Computed values

H2GaBr5 in P1
functional: rVV10
hole mass (harmonic mean over directions): 1.105 m_e
shear modulus (Hill average): 5.74 GPa
Young's modulus (Hill average): 14.32 GPa
Poisson's ratio (Hill average): 0.247

K2SiF2Cl4 in #12
functional: r²SCAN+D3(BJ)
remark: doubtful
hole mass (harmonic mean over directions): 1.472 m_e

Cs2MgSiS4 in I-42m
functional: r²SCAN+D3(BJ)-ATM+SOC
hole mass (harmonic mean over directions): 1.692 m_e

Al2SiSe in #122
functional: GGA-PBEsol
hole mass (harmonic mean over directions): 0.556 m_e
shear modulus (Hill average): 31.26 GPa
Young's modulus (Hill average): 80.50 GPa
elastic constant C11: 89.53 GPa
elastic constant C12: 51.51 GPa

BaSr2Pb3Se4S2 in #5
functional: EV93
hole mass (harmonic mean over directions): 0.406 m_e

LaAgTe2 in P212121
functional: N12
hole mass (harmonic mean over directions): 0.596 m_e

CaGa2O4 in #227
functional: BEEF-vdW
hole mass (harmonic mean over directions): 3.750 m_e
shear modulus (Hill average): 37.92 GPa
Young's modulus (Hill average): 104.3 GPa
elastic constant C11: 156.3 GPa
elastic constant C12: 129.7 GPa

AuAlS2 in #49
functional: rev-vdW-DF2
hole mass (harmonic mean over directions): 0.311 m_e
shear modulus (Hill average): 16.74 GPa
Young's modulus (Hill average): 41.76 GPa
energy relative to the R-3m structure: 59.69 meV/atom
Poisson's ratio (Hill average): 0.247

Ag3Al2GaSe6 in #5
functional: GGA-PBEsol
hole mass (harmonic mean over directions): 0.164 m_e
shear modulus (Hill average): 17.95 GPa
Young's modulus (Hill average): 49.07 GPa
highest zone-centre vibration of the computed cell: 368.3 cm⁻¹
energy of mixing from AgAlSe2 and AgGaSe2 in the P-4m2 structure: 1.171 meV/atom
Poisson's ratio (Hill average): 0.367

RbBe2F5 in #5
functional: GGA-PBEsol
remark: doubtful
hole mass (harmonic mean over directions): 4.197 m_e

BiTlSe3 in #160
functional: r²SCAN+rVV10
hole mass (harmonic mean over directions): 0.428 m_e

Na2Ga2OSe3 in #5
functional: GGA-PBEsol
hole mass (harmonic mean over directions): 1.326 m_e
shear modulus (Hill average): 12.50 GPa
Young's modulus (Hill average): 33.46 GPa
Poisson's ratio (Hill average): 0.338
longitudinal speed of sound in a polycrystal: 3.524 km/s

Zn2In2O5 in #160
functional: DFT-LDA
hole mass (harmonic mean over directions): 1.614 m_e

Sr2Al2Si2P3N3 in #1
functional: vdW-DF2
hole mass (harmonic mean over directions): 0.655 m_e
energy of mixing from SrAlSiN3 and SrAlSiP3 in the P21 structure: 106.0 meV/atom

HfSnGe2O8 in #65
functional: r²SCAN
hole mass (harmonic mean over directions): 1.561 m_e

NaLi3Cl3Br in Pm-3m
functional: DFT-LDA
hole mass (harmonic mean over directions): 1.074 m_e

Mg6TiO8 in #225
functional: r²SCAN
hole mass (harmonic mean over directions): 2.017 m_e

Sc2TiGeO7 in #8
functional: DFT-LDA
remark: doubtful
hole mass (harmonic mean over directions): 3.761 m_e

YHfNO2 in I212121
functional: HSE
hole mass (harmonic mean over directions): 0.964 m_e

Cu2B2SSe3 in C2
functional: GGA-PBEsol
hole mass (harmonic mean over directions): 0.336 m_e
shear modulus (Hill average): 55.73 GPa
Young's modulus (Hill average): 142.6 GPa
Poisson's ratio (Hill average): 0.279
longitudinal speed of sound in a polycrystal: 5.755 km/s
transverse speed of sound in a polycrystal: 3.186 km/s

Zn4SSeTe2 in Cm
functional: r²SCAN+SOC
hole mass (harmonic mean over directions): 0.218 m_e

K2MgTiTe4 in #121
functional: GGA-PBEsol
hole mass (harmonic mean over directions): 0.764 m_e
shear modulus (Hill average): 10.60 GPa
Young's modulus (Hill average): 27.08 GPa
elastic constant C11: 31.98 GPa
elastic constant C12: 12.06 GPa

Mg2PbSnS4 in P2/m
functional: GGA-PBEsol
hole mass (harmonic mean over directions): 0.321 m_e
shear modulus (Hill average): 35.17 GPa
Young's modulus (Hill average): 90.08 GPa
Poisson's ratio (Hill average): 0.281
longitudinal speed of sound in a polycrystal: 4.840 km/s
transverse speed of sound in a polycrystal: 2.673 km/s

In2Te5 in #87
functional: GGA-PBEsol
hole mass (harmonic mean over directions): 0.289 m_e
shear modulus (Hill average): 15.22 GPa
Young's modulus (Hill average): 36.30 GPa
elastic constant C11: 42.29 GPa
elastic constant C12: 3.61 GPa

Al2SiGeTe6 in #8
functional: optB86b-vdW
hole mass (harmonic mean over directions): 0.360 m_e

Mg4ZnS5 in #87
functional: HSE
remark: doubtful
hole mass (harmonic mean over directions): 0.683 m_e

Li2AlIrO4 in #10
functional: N12
remark: doubtful
hole mass (harmonic mean over directions): 3.007 m_e

NaScCuAgCl6 in R3
functional: HSEsol+SOC
hole mass (harmonic mean over directions): 3.096 m_e
shear modulus (Hill average): 10.97 GPa
Young's modulus (Hill average): 29.52 GPa
elastic constant C11: 50.58 GPa
elastic constant C12: 26.27 GPa
elastic constant C13: 23.23 GPa

SrBi2ZrO6 in R3
functional: GGA-PBEsol
remark: doubtful
hole mass (harmonic mean over directions): 2.650 m_e

Mg2GeSiAs4 in #82
functional: GGA-PBEsol
hole mass (harmonic mean over directions): 0.198 m_e
shear modulus (Hill average): 25.85 GPa
Young's modulus (Hill average): 67.73 GPa
elastic constant C11: 92.09 GPa
elastic constant C12: 44.36 GPa

ZnBi2F8 in #12
functional: r²SCAN+rVV10
hole mass (harmonic mean over directions): 1.412 m_e

Be2ZnCdS4 in #6
functional: GGA-PBEsol
remark: doubtful
hole mass (harmonic mean over directions): 0.825 m_e